Computed values

Ga-Zn-O in the amorphous phase (Ga:Zn at. ratio 1:5), O atom (bonded to 3 Ga; 3.87 Å from the defect) at interstitial H (charge +1; as a hydroxyl; nearest metals Ga at 2.5 Å, Zn at 2.6 Å, Zn at 2.9 Å, Zn at 2.9 Å and Zn at 3.0 Å) by r²SCAN (remark: not checked against measurements; a learned potential made the glass; without the cell's charged background, about 0.2 eV higher per unit of positive charge; with the core hole its sign may differ) -> ΔEB(O 1s, initial state) with respect to the pristine-film O average 0.52 eV, O 1s BE shift (initial state only, same atom, defective minus pristine) 0.18 eV
amorphous In-Ga oxide (In:Ga = 2:1), O atom (bonded to 2 In and 2 Ga; 3.41 Å from the defect) at an O vacancy holding one H (charge +1; as H on metal; the missing O was bonded to 2 In and 2 Ga; nearest metals In at 1.9 Å, Ga at 2.0 Å, In at 2.1 Å, Ga at 2.9 Å and Ga at 3.6 Å) by r²SCAN (remark: not checked against measurements; a learned potential made the glass; includes a lasting rearrangement of the glass; without the cell's charged background, about 0.2 eV higher per unit of positive charge; with the core hole its sign may differ) -> ΔEB(O 1s, initial state) with respect to the pristine-film O average 0.33 eV, O 1s BE shift (initial state only, same atom, defective minus pristine) 0.11 eV
amorphous mixed oxide of indium, gallium and zinc in the atomic proportions 3:2:1, O atom (bonded to 1 In, 2 Ga and 1 Zn; to 2 In, 1 Ga and 1 Zn without the defect; 2.89 Å from the defect) at an O vacancy with one H 6.8 Å away (charge +1; as H on metal; the missing O was bonded to 2 In, 1 Ga and 1 Zn; the metals nearest to the vacant site are Zn at 1.9 Å, In at 1.9 Å, Ga at 2.3 Å, In at 2.5 Å and In at 3.4 Å) by r²SCAN (remark: not checked against measurements; a learned potential made the glass; includes a lasting rearrangement of the glass; without the cell's charged background, about 0.2 eV higher per unit of positive charge; with the core hole its sign may differ) -> ΔEB(O 1s, initial state) with respect to the pristine-film O average -0.28 eV, O 1s BE shift (initial state only, same atom, defective minus pristine) -0.12 eV
amorphous In-Ga oxide (In:Ga = 3:1), O atom (bonded to 3 In; 3.29 Å from the defect) at an O vacancy (charge +2; the missing O was bonded to 2 In and 1 Ga; nearest metals Ga at 2.1 Å, In at 2.5 Å, In at 2.7 Å, In at 3.1 Å and In at 3.2 Å) by r²SCAN (remark: not checked against measurements; a learned potential made the glass; without the cell's charged background, about 0.2 eV higher per unit of positive charge; with the core hole its sign may differ) -> ΔEB(O 1s, initial state) with respect to the pristine-film O average -0.45 eV, O 1s BE shift (initial state only, same atom, defective minus pristine) 0.11 eV
amorphous In-Zn oxide (In:Zn = 5:1), O atom (bonded to 2 In and 1 Zn; 2.78 Å from the defect) at an O vacancy holding one H (charge -1; as H on metal; the missing O was bonded to 3 In; nearest metals In at 1.9 Å, In at 2.0 Å, In at 3.4 Å, In at 3.5 Å and Zn at 3.5 Å) by r²SCAN (remark: not checked against measurements; a learned potential made the glass; it may ionize in a larger cell; metals trap two of the electrons, and in HSE06 such forms are almost never as stable as charge +1; without the cell's charged background, about 0.2 eV higher per unit of positive charge; with the core hole its sign may differ) -> ΔEB(O 1s, initial state) with respect to the pristine-film O average -0.67 eV, O 1s BE shift (initial state only, same atom, defective minus pristine) 0.17 eV
amorphous mixed oxide of indium, gallium and zinc in the atomic proportions 2:3:1, O atom (bonded to 1 In and 2 Ga; to 2 In and 2 Ga without the defect; 2.54 Å from the defect) at an O vacancy with one H 2.9 Å away (charge -1; as H on metal; the missing O was bonded to 1 In and 2 Ga; the metals nearest to the vacant site are Ga at 1.4 Å, Ga at 1.6 Å, In at 2.2 Å, Ga at 2.8 Å and Ga at 3.5 Å) by r²SCAN (remark: not checked against measurements; a learned potential made the glass; metals trap two of the electrons, and in HSE06 such forms are almost never as stable as charge +1; without the cell's charged background, about 0.2 eV higher per unit of positive charge; with the core hole its sign may differ) -> ΔEB(O 1s, initial state) with respect to the pristine-film O average -0.16 eV, O 1s BE shift (initial state only, same atom, defective minus pristine) -0.58 eV
amorphous In-Zn oxide (In:Zn = 1:3), O atom (bonded to 2 In and 2 Zn; 2.99 Å from the defect) at an O vacancy holding one H (charge -1; as H on metal; the missing O was bonded to 3 In and 1 Zn; nearest metals In at 1.6 Å, In at 2.0 Å, Zn at 2.3 Å, In at 2.7 Å and In at 3.6 Å) by r²SCAN (remark: not checked against measurements; a learned potential made the glass; it may ionize in a larger cell; metals trap two of the electrons, and in HSE06 such forms are almost never as stable as charge +1; without the cell's charged background, about 0.2 eV higher per unit of positive charge; with the core hole its sign may differ) -> ΔEB(O 1s, initial state) with respect to the pristine-film O average -0.11 eV, O 1s BE shift (initial state only, same atom, defective minus pristine) -0.07 eV
InGaZnO4 (amorphous, low density, 5.53 g/cm³), O atom (bonded to 4 In; 2.54 Å from the defect) at an O vacancy (charge 0; the missing O was bonded to 2 In and 2 Ga; nearest metals Ga at 1.8 Å, In at 1.9 Å, Ga at 2.4 Å, In at 2.6 Å and Ga at 3.4 Å) by r²SCAN (remark: not checked against measurements; a learned potential made the glass; with the core hole its sign may differ) -> ΔEB(O 1s, initial state) with respect to the pristine-film O average 0.21 eV, O 1s BE shift (initial state only, same atom, defective minus pristine) 0.15 eV
Ga-Zn-O in the amorphous phase (Ga:Zn at. ratio 1:1), O atom (bonded to 1 Ga and 2 Zn; 3.40 Å from the defect) at an O vacancy (charge 0; the missing O was bonded to 2 Ga and 1 Zn; nearest metals Ga at 1.5 Å, Ga at 1.6 Å, Zn at 2.3 Å, Zn at 3.3 Å and Ga at 3.6 Å) by r²SCAN (remark: not checked against measurements; a learned potential made the glass; with the core hole its sign may differ) -> ΔEB(O 1s, initial state) with respect to the pristine-film O average -0.41 eV, O 1s BE shift (initial state only, same atom, defective minus pristine) -0.01 eV
amorphous mixed oxide of indium, gallium and zinc in the atomic proportions 1:3:2, O atom (bonded to 1 In, 1 Ga and 2 Zn; 3.44 Å from the defect) at an O vacancy (charge 0; the missing O was bonded to 1 In and 2 Zn; nearest metals Zn at 1.8 Å, In at 1.8 Å, Zn at 1.8 Å, In at 3.4 Å and In at 3.4 Å) by r²SCAN (remark: not checked against measurements; a learned potential made the glass; with the core hole its sign may differ) -> ΔEB(O 1s, initial state) with respect to the pristine-film O average 0.58 eV, O 1s BE shift (initial state only, same atom, defective minus pristine) -0.05 eV
In-Ga-O in the amorphous phase (In:Ga at. ratio 1:5), O atom (neighbours Ga at 1.89 Å (which has 4 O), Ga at 1.92 Å (4 O), Ga at 1.96 Å (4 O); H at 2.20 Å; 1.86 Å from the defect) at an O vacancy holding one H (charge +1; as H on metal; the missing O was bonded to 3 Ga; nearest metals Ga at 1.8 Å, Ga at 1.9 Å, Ga at 2.2 Å, Ga at 3.6 Å and Ga at 3.8 Å) by r²SCAN (remark: not checked against measurements; a learned potential made the glass; without the cell's charged background, about 0.2 eV higher per unit of positive charge; with the core hole its sign may differ) -> ΔEB(O 1s, initial state) with respect to the pristine-film O average 0.41 eV, O 1s BE shift (initial state only, same atom, defective minus pristine) 1.06 eV
amorphous mixed oxide of indium, gallium and zinc in the atomic proportions 10:1:1, interstitial H (charge +1) by r²SCAN (remark: not checked against measurements; a learned potential made the glass; without the cell's charged background, about 0.2 eV higher per unit of positive charge; with the core hole its sign may differ; some sites aren't minima in HSE06; some sites include a lasting rearrangement of the glass) -> O 1s core-level shift ΔEB in the initial-state approximation, averaged over O within 4 Å of the defect excluding hydroxyl groups and referenced to those atoms without the defect (mean value for 28 sites) 0.07 eV, initial-state ΔEB(O 1s) (mean for non-hydroxyl O within 4 Å of the defect, referenced to the same atoms in the defect-free cell, lowest of 28 sites) -0.12 eV, ΔBE(O 1s) (initial state, with defect minus without for the same atoms, mean over non-OH O at r ≤ 4 Å from the defect, max over 28 sites) 0.19 eV
amorphous Ga-Zn oxide (Ga:Zn = 2:1), O atom (bonded to 3 Ga; 3.72 Å from the defect) at interstitial H (charge -1; as a hydroxyl; nearest metals Ga at 2.5 Å, Zn at 2.5 Å, Ga at 2.5 Å, Ga at 2.7 Å and Ga at 2.8 Å) by r²SCAN (remark: not checked against measurements; a learned potential made the glass; metals trap two of the electrons; without the cell's charged background, about 0.2 eV higher per unit of positive charge; with the core hole its sign may differ) -> ΔEB(O 1s, initial state) with respect to the pristine-film O average 0.49 eV, O 1s BE shift (initial state only, same atom, defective minus pristine) -0.08 eV
In-Zn-O in the amorphous phase (In:Zn at. ratio 2:1), O atom (bonded to 2 In and 1 Zn; to 2 In and 2 Zn without the defect; 2.54 Å from the defect) at an O vacancy holding one H (charge +1; as H on metal; the missing O was bonded to 3 In and 1 Zn; nearest metals Zn at 2.0 Å, In at 2.1 Å, In at 2.2 Å, In at 2.8 Å and In at 3.5 Å) by r²SCAN (remark: not checked against measurements; a learned potential made the glass; without the cell's charged background, about 0.2 eV higher per unit of positive charge; with the core hole its sign may differ) -> ΔEB(O 1s, initial state) with respect to the pristine-film O average 0.05 eV, O 1s BE shift (initial state only, same atom, defective minus pristine) 0.05 eV
amorphous mixed oxide of indium, gallium and zinc in the atomic proportions 3:1:2, O atom (bonded to 1 In, 1 Ga and 1 Zn; 2.72 Å from the defect) at an O vacancy with one H 2.1 Å away (charge -1; as H on metal; the missing O was bonded to 3 In; the metals nearest to the vacant site are In at 1.8 Å, In at 2.1 Å, In at 2.5 Å, In at 3.7 Å and In at 3.7 Å) by r²SCAN (remark: not checked against measurements; a learned potential made the glass; the structure isn't a minimum in HSE06; it may ionize in a larger cell; metals trap two of the electrons, and in HSE06 such forms are almost never as stable as charge +1; without the cell's charged background, about 0.2 eV higher per unit of positive charge; with the core hole its sign may differ) -> ΔEB(O 1s, initial state) with respect to the pristine-film O average -0.36 eV, O 1s BE shift (initial state only, same atom, defective minus pristine) -0.28 eV
amorphous mixed oxide of indium, gallium and zinc in the atomic proportions 1:4:1, O atom (bonded to 1 In, 2 Ga and 1 Zn; to 1 In, 1 Ga and 1 Zn without the defect; 3.44 Å from the defect) at an O vacancy holding one H (charge -1; as H on metal; the missing O was bonded to 2 Ga; nearest metals Ga at 1.9 Å, Ga at 2.3 Å, Zn at 2.6 Å, Ga at 2.9 Å and Zn at 3.0 Å) by r²SCAN (remark: not checked against measurements; a learned potential made the glass; metals trap two of the electrons, and in HSE06 such forms are almost never as stable as charge +1; without the cell's charged background, about 0.2 eV higher per unit of positive charge; with the core hole its sign may differ) -> ΔEB(O 1s, initial state) with respect to the pristine-film O average -0.01 eV, O 1s BE shift (initial state only, same atom, defective minus pristine) 0.42 eV
amorphous In-Zn oxide (In:Zn = 1:2), O atom (bonded to 2 In and 2 Zn; 3.05 Å from the defect) at an O vacancy holding one H (charge -1; as H on metal; the missing O was bonded to 2 In and 2 Zn; nearest metals In at 1.9 Å, Zn at 2.1 Å, Zn at 2.1 Å, In at 2.2 Å and Zn at 3.5 Å) by r²SCAN (remark: not checked against measurements; a learned potential made the glass; it may ionize in a larger cell; metals trap two of the electrons, and in HSE06 such forms are almost never as stable as charge +1; without the cell's charged background, about 0.2 eV higher per unit of positive charge; with the core hole its sign may differ) -> ΔEB(O 1s, initial state) with respect to the pristine-film O average 0.23 eV, O 1s BE shift (initial state only, same atom, defective minus pristine) -0.01 eV
amorphous In-Ga oxide (In:Ga = 1:2), O atom (neighbours Ga at 1.85 Å (which has 4 O), Ga at 1.89 Å (5 O), Ga at 1.94 Å (5 O); 2.37 Å from the defect) at an O vacancy with one H 4.3 Å away (charge +1; as H on metal; the missing O was bonded to 1 In and 2 Ga; the metals nearest to the vacant site are Ga at 1.9 Å, In at 2.0 Å, Ga at 2.3 Å, In at 2.9 Å and Ga at 3.5 Å) by r²SCAN (remark: not checked against measurements; a learned potential made the glass; without the cell's charged background, about 0.2 eV higher per unit of positive charge; with the core hole its sign may differ) -> ΔEB(O 1s, initial state) with respect to the pristine-film O average -0.39 eV, O 1s BE shift (initial state only, same atom, defective minus pristine) -1.14 eV
amorphous Ga-Zn oxide (Ga:Zn = 5:1), O atom (bonded to 3 Ga; 2.70 Å from the defect) at an O vacancy holding one H (charge +1; as H on metal; the missing O was bonded to 2 Ga and 1 Zn; nearest metals Ga at 2.0 Å, Ga at 2.0 Å, Zn at 2.6 Å, Ga at 3.1 Å and Ga at 3.3 Å) by r²SCAN (remark: not checked against measurements; a learned potential made the glass; without the cell's charged background, about 0.2 eV higher per unit of positive charge; with the core hole its sign may differ) -> ΔEB(O 1s, initial state) with respect to the pristine-film O average 0.60 eV, O 1s BE shift (initial state only, same atom, defective minus pristine) 0.16 eV
amorphous In-Ga-Zn oxide (In:Ga:Zn = 3:1:1), O atom (bonded to 2 In and 1 Zn; 3.32 Å from the defect) at an O vacancy with one H 2.2 Å away (charge -1; as H on metal; the missing O was bonded to 2 In and 1 Zn; the metals nearest to the vacant site are In at 1.6 Å, Zn at 1.7 Å, In at 2.4 Å, Ga at 3.3 Å and In at 3.5 Å) by r²SCAN (remark: not checked against measurements; a learned potential made the glass; it may ionize in a larger cell; metals trap two of the electrons, and in HSE06 such forms are almost never as stable as charge +1; without the cell's charged background, about 0.2 eV higher per unit of positive charge; with the core hole its sign may differ) -> ΔEB(O 1s, initial state) with respect to the pristine-film O average -0.54 eV, O 1s BE shift (initial state only, same atom, defective minus pristine) 0.00 eV
In-Zn-O in the amorphous phase (In:Zn at. ratio 1:5), O atom (of a hydroxyl; neighbours Zn at 2.04 Å (which has 4 O), Zn at 2.06 Å (4 O), In at 2.47 Å (6 O); H at 0.989 Å; 0.99 Å from the defect) at interstitial H (charge +1; as a hydroxyl; nearest metals Zn at 2.4 Å, Zn at 2.4 Å, Zn at 2.5 Å, In at 2.7 Å and Zn at 2.7 Å) by r²SCAN (remark: not checked against measurements; a learned potential made the glass; without the cell's charged background, about 0.2 eV higher per unit of positive charge; with the core hole its sign may differ) -> ΔEB(O 1s, initial state) with respect to the pristine-film O average 0.54 eV, O 1s BE shift (initial state only, same atom, defective minus pristine) 1.18 eV
amorphous mixed oxide of indium, gallium and zinc in the atomic proportions 4:1:1, O atom (bonded to 3 In; 3.42 Å from the defect) at interstitial H (charge +1; as a hydroxyl; nearest metals Zn at 2.5 Å, In at 2.6 Å, In at 2.6 Å, In at 3.3 Å and Zn at 3.4 Å) by r²SCAN (remark: not checked against measurements; a learned potential made the glass; without the cell's charged background, about 0.2 eV higher per unit of positive charge; with the core hole its sign may differ) -> ΔEB(O 1s, initial state) with respect to the pristine-film O average -0.12 eV, O 1s BE shift (initial state only, same atom, defective minus pristine) -0.05 eV
Ga-Zn-O in the amorphous phase (Ga:Zn at. ratio 1:2), O atom (bonded to 2 Ga and 1 Zn; 3.05 Å from the defect) at interstitial H (charge +1; as a hydroxyl; nearest metals Ga at 2.3 Å, Zn at 2.4 Å, Ga at 2.4 Å, Ga at 2.6 Å and Zn at 2.7 Å) by r²SCAN (remark: not checked against measurements; a learned potential made the glass; without the cell's charged background, about 0.2 eV higher per unit of positive charge; with the core hole its sign may differ) -> ΔEB(O 1s, initial state) with respect to the pristine-film O average 0.28 eV, O 1s BE shift (initial state only, same atom, defective minus pristine) 0.09 eV
amorphous Ga2O3, O atom (bonded to 3 Ga; 2.87 Å from the defect) at interstitial H (charge -1; as H on metal; nearest metals Ga at 1.5 Å, Ga at 2.5 Å, Ga at 2.8 Å, Ga at 3.0 Å and Ga at 3.2 Å) by r²SCAN (remark: not checked against measurements; a learned potential made the glass; usually not the lowest form at this charge; includes a lasting rearrangement of the glass; without the cell's charged background, about 0.2 eV higher per unit of positive charge; with the core hole its sign may differ) -> ΔEB(O 1s, initial state) with respect to the pristine-film O average -0.50 eV, O 1s BE shift (initial state only, same atom, defective minus pristine) -0.84 eV
In-Ga-O in the amorphous phase (In:Ga at. ratio 1:1), O atom (bonded to 1 In and 2 Ga; 3.05 Å from the defect) at an O vacancy (charge 0; the missing O was bonded to 1 In and 2 Ga; nearest metals Ga at 1.4 Å, In at 1.9 Å, Ga at 2.2 Å, In at 3.6 Å and Ga at 3.7 Å) by r²SCAN (remark: not checked against measurements; a learned potential made the glass; with the core hole its sign may differ) -> ΔEB(O 1s, initial state) with respect to the pristine-film O average 0.45 eV, O 1s BE shift (initial state only, same atom, defective minus pristine) 0.29 eV
amorphous mixed oxide of indium, gallium and zinc in the atomic proportions 5:1:6, O atom (bonded to 2 In and 1 Zn; 3.51 Å from the defect) at an O vacancy (charge 0; the missing O was bonded to 4 Zn; nearest metals Zn at 1.5 Å, Zn at 1.6 Å, Zn at 1.7 Å, Zn at 2.9 Å and Zn at 3.2 Å) by r²SCAN (remark: not checked against measurements; a learned potential made the glass; with the core hole its sign may differ) -> ΔEB(O 1s, initial state) with respect to the pristine-film O average -0.08 eV, O 1s BE shift (initial state only, same atom, defective minus pristine) -0.04 eV
amorphous mixed oxide of indium, gallium and zinc in the atomic proportions 1:3:6, O atom (bonded to 2 Ga and 1 Zn; 3.23 Å from the defect) at an O vacancy (charge 0; the missing O was bonded to 1 Ga and 3 Zn; nearest metals Zn at 1.5 Å, Ga at 2.2 Å, Zn at 2.4 Å, Zn at 2.6 Å and Ga at 3.1 Å) by r²SCAN (remark: not checked against measurements; a learned potential made the glass; it may ionize in a larger cell; with the core hole its sign may differ) -> ΔEB(O 1s, initial state) with respect to the pristine-film O average -0.02 eV, O 1s BE shift (initial state only, same atom, defective minus pristine) 0.12 eV